Simulation summary

Crystal; Space group; Case; Theory; Remark; Result
tI32-BaGe3; -; -; r²SCAN+rVV10; -; volume 24.2 Å³/atom
Nb7Ti5Tl6O30 (100); Cm; slab: large; r2SCAN meta-GGA; -; adsorption energy of CO by r2SCAN -0.12 eV
B6AsP5; C222; -; r2SCAN meta-GGA; -; volume 12.0 Å³/atom
Li12Ge2S5; R-3m; (01-15) surface; r2SCAN meta-GGA; may be polar; surface energy 0.65 J/m2
Cu2Ca2Si (110); I4/mmm; -; r2SCAN meta-GGA; perhaps lowered by a distortion; surface energy 0.51 J/m2
LiPrSi2O6; C2/c; -; r2SCAN meta-GGA; -; "shear modulus 49 GPa; Young's modulus 124 GPa"
GaNaSe2; I4/mcm; -; r2SCAN meta-GGA; -; net magnetic moment 0.00 μB/atom
GaZn2F7; P-1; -; r2SCAN meta-GGA; -; formation energy -2.69 eV/atom
AgKTe; P63/mmc; -; r²SCAN+rVV10; -; formation energy -0.74 eV/atom
GaNiLa2O6; P21/c; start: HSE06; spin-polarised G₀W₀@HSE06; -; margin from the conduction edge up to the lowest empty d level by G0W0 from HSE06 0.00 eV
AcLaN2; Cm; -; HSE06 hybrid DFT; -; "calculated least direct gap 1.74 eV; calculated band gap with spin-orbit coupling 1.37 eV"
Ti2HfO6; C2/m; -; r²SCAN+rVV10; -; "mean surface energy of the equilibrium shape 0.96 J/m²; share of the equilibrium shape on its main form of face 43 %; flatness of the equilibrium shape 1.16; elongation of the equilibrium shape 1.17; sphericity of the equilibrium shape 0.88; formation energy of a 5 nm particle -3.381 eV per atom"